According to RPBE + defect scattering theory, oxygen in an interstitial position in PtAl [P213, #198] (remark: not checked against measurements; only the initial slope, as a whole at.% may add far less; spin-orbit coupling would change it) has a residual resistivity in the dilute limit of 83.2 μΩ cm per at.%. At the r2SCAN+rVV10 level, the reaction SiH2(NEt2)2 → SiH(NEt2)2* + H* (SiH2(NEt2)2 = bis(diethylamino)silane) at a full inhibitor layer of butanethiol (bound by BuSH → C4H9* + S* + ½ H2; 2.7 per nm²), less one molecule per cell, on W (110), bare (cell footprint 1.48 nm²) (remark: not checked against measurements) shows a reaction energy (from the separated reactants to the adsorbed products) of -3.20 eV. At the a collision-limit estimate on ωB97M(2)//PBE0-D3(BJ) level, the gas-phase reaction CBr2 → CBr + Br (remark: not checked against measurements) shows a log10 of an upper bound on the high-pressure rate constant in s⁻¹ (200 °C) of -12.9, a log10 of an upper bound on the high-pressure rate constant in s⁻¹ (300 °C) of -7.8 and a log10 of an upper bound on the high-pressure rate constant in s⁻¹ (400 °C) of -4.3. According to DFT-HSE06, an O vacancy near the interface of amorphous ZrO2 on amorphous Al2O3 (5.4 Å into the amorphous ZrO2 from interface 1, at a site bonded to 3 Zr) (remark: one site in one model; the glass itself may hold the carrier; a lower structure may be missing; this method missed its lab check; includes rebonding) has a mass-weighted displacement ΔQ between the charge states (+2/0) of 6.6 amu^½ Å. At the DFT-r2SCAN level, La2RhSi3 [P6/mmm, #191] shows a lattice constant a of 8.294 Å and a lattice constant c of 4.370 Å. At the rev-vdW-DF2 level, the reaction (EtCp)* + O* → cyclo[C(CHCH3)CHCHCHCH]* + OH* on Ni(111) (remark: not checked against measurements) shows a reaction energy (each species adsorbed separately) of -0.07 eV. According to RPBE on rescaled rev-vdW-DF2 geometries, Mo(111) with one Mo atom 2.5 Å below the surface replaced by Cu (remark: the same calculation in rev-vdW-DF2 missed its lab check on pure metals; reference state: run without spin, though it may be magnetic) has a segregation energy (from the like site 5.2 Å deep, negative if this site is favored) of -0.02 eV. At the transition-state theory on rev-vdW-DF2//r2SCAN+rVV10 level, RuO4 adsorbed on amorphous Al2O3 film surface with an areal OH density of 7.2/nm² (cell footprint 1.11 nm²) (remark: not checked against measurements; includes a surface proton's move; one patch of a glass that a learned potential made; the slab has a lower form) shows a Arrhenius activation energy of molecular desorption (250 °C) of 0.57 eV, a log10 of the rate constant of molecular desorption in s⁻¹ (150 °C) of 9.1, a log10 of the rate constant of molecular desorption in s⁻¹ (250 °C) of 10.4, a log10 of the rate constant of molecular desorption in s⁻¹ (350 °C) of 11.3 and a log10 of the rate constant of molecular desorption in s⁻¹ (450 °C) of 11.9. According to DFT-r2SCAN, interstitial H in amorphous In-Ga-Zn oxide (In:Ga:Zn = 4:1:1) (remark: a learned potential made the glass; not checked against measurements; the RPA puts such levels lower in energy; some of its traps are shallow in r2SCAN, and may ionise in a larger cell) has a standard deviation over sites of the transition level (+1/-1) of 0.19 eV and a standard deviation over sites of the transition level (+1/-1, after any downhill hop at each charge) of 0.19 eV. At the r2SCAN+rVV10//rev-vdW-DF2 level, the reaction AlCpCl2* → AlCl2* + (Cp)* on Al-terminated RuAl(100) (remark: this method puts whole depositions too far uphill) shows a reaction energy (each species adsorbed separately) of 0.55 eV. According to HSE06 on r2SCAN geometries, an O atom (bonded to 3 In and 1 Ga at 1.89 to 2.45 Å) in amorphous indium-gallium oxide (3:1 In:Ga) (defect-free quenched configuration #4) (remark: such values missed their lab check; a learned potential made the glass) has a quadrupole coupling C_Q of ¹⁷O of 3.88 MHz. At the ωB97M-V/C-PCM//B3LYP-D4 level, the aqueous cleavage of the Si-O bond of Si((CH2)3NH2)(OH)2-OSiH3 (a cluster model of a low-k film or a silane's monolayer) by F⁻ (3 further explicit waters, etchant at 1 mol/L, associative path) (remark: this method missed its lab check) shows a Gibbs energy barrier at 25 °C (largest rise from the reactants or any minimum reached first) of 68.6 kJ/mol and a log10 of the Eyring rate per bond in s⁻¹ (25 °C, 1 mol/L of etchant) of 0.8. According to r2SCAN+rVV10, Ta(NtBu)(NEt2)3 adsorbed on fluorinated wurtzite ZnO(10-10), with 11.9 F per nm² (coverage 0.50 per nm², intact) (remark: not checked against measurements; the surface is metastable, as it has a lower form; a bond of the surface opens) has an adsorption energy (negative if bound) of -2.56 eV. According to ωB97M-V/SMD//B3LYP-D4 with no outer waters, the aqueous conversion of [Cu(CH5N)(H2O)3]⁺ (roughly seesaw, singlet, ligand bound by 1 amine N) to [Cu(CH5N)(H2O)]⁺ (linear, singlet, ligand bound by 1 amine N) (balanced by liquid water; ligand, in any protonation state: methylamine) (remark: not checked against measurements) has a standard Gibbs energy change at 25 °C of -12.6 kJ/mol. At the HSE06 on r2SCAN+rVV10 geometries level, t-phase HfO2 (P42/nmc) with 6.25 cation % Sr filled layer by layer into adjacent cation planes stacked along [010] of the polar phase and compensating vacancies at 3.12% of the O positions (unstrained Hf30Sr2O62 supercell) (remark: the same calculation in r2SCAN+rVV10 missed its lab check; the tetragonal cell is distorted, and is tetragonal only on average) shows an energy relative to the polar Pca21 phase of -14.8 meV per formula unit. At the r2SCAN on r2SCAN+rVV10 geometries level, an I atom (in H2ISi; bonded to Si; accepting an H bond from O) of the adsorbed product of the step O-H* + SiH2I2 → O-SiH2I* + HI on am-SiO2 with a surface OH concentration of 4.1 per nm² (adsorbed at a surface density of 0.69 × 10¹⁴ per cm²) (remark: one small patch, and a learned potential made the glass; the surface is metastable, as it has a lower form; the product may have lower forms) shows a Bader charge of I (ground state) of -0.57 e, a Bader charge of I (with the core hole, counting its charge) of 0.14 e and an adsorbate's gain of Bader electrons with the core hole (which overstates the charge transfer) of 0.13. At the rev-vdW-DF2//r2SCAN+rVV10 level, InMe3 adsorbed on bare rutile TiO2(110) (coverage 0.87 per nm², reacted: split into InC2H6 (on O) and CH3 (on O), 1 In-C bond opened) (remark: not checked against measurements; electrons probably enter the slab's conduction band, so it's sensitive to the cell and method; depends on the slab's thickness; other products may be lower) shows a reactive adsorption energy from the gas (negative if exothermic) of -1.45 eV. At the CCSD(T)//ωB97X-D3(BJ) level, the gas-phase addition of HI to WO2Cl2 to form WO(OH)Cl2I (remark: not checked against measurements; part of the path wasn't followed, so the barrier may be higher; its basis overbinds saddles with such heavy atoms, so the barrier is probably too low) shows an activation enthalpy at 298 K (from separated reactants, singlet path) of 44.9 kJ/mol. According to ωB97M-V//ωB97X-D3(BJ), gaseous RuCl4⁺ (cation of: ruthenium tetrachloride) has a ground-state spin multiplicity of 2. At the BEEF-vdW on rescaled rev-vdW-DF2 geometries level, Br-substituted NiSi2(111) (Si-terminated, one Si → Br, site depth 4.6 Å) (remark: the same calculation in rev-vdW-DF2 missed its lab check on pure metals) shows a substitution energy (Br taken from gaseous HBr minus ½ H2, Si returned to solid Si) of 3.41 eV. At the LC-ωPBE-D3(BJ)/SMD//B3LYP-D4 with no outer waters and a literature proton hydration energy level, the aqueous half-reaction [Ce(HO2)3(H2O)4]⁺ + e⁻ ⇌ [Ce(HO2)3(H2O)3] + H2O (ligand, in any protonation state: peroxide) (remark: the same calculation in ωB97M-V/SMD missed its lab check; the method's mean absolute error on like measurements is 0.44 V) shows a standard reduction potential vs SHE of 0.86 V. According to ωB97M-V//ωB97X-D3(BJ), electron-impact dissociative attachment of CHFCl gas forming CHF and Cl⁻ (remark: not checked against measurements) has a thermochemical threshold energy at 0 K of -0.16 eV. At the DFT-r2SCAN level, interstitial O at the Si-terminated CoSi2(111) ∥ N-terminated WC-prototype TaN(0001) coincidence interface (area per solute 0.86 nm², supercell with 7:12 surface cells, rotation angle 10.9°, in-plane strains in TaN of -2.2% and -2.2%) (remark: not checked against measurements; an idealized interface, with no sites tried inside the TaN; a lower structure may exist; the clean interface may be only metastable; the fracture surfaces are metastable; a lower, rearranged form isn't counted; the conductor would break within itself first) shows a free-surface segregation energy from an interstitial site in bulk CoSi2 (negative if bound) (solute on the TaN fracture surface) of -2.13 eV. At the r2SCAN+rVV10 level, a (100) superlattice of rutile TiO2 and HfO2 (2 and 2 cation planes in turn, stress-free, space group Pc) (remark: not checked against measurements) shows a calculated band gap of 2.74 eV.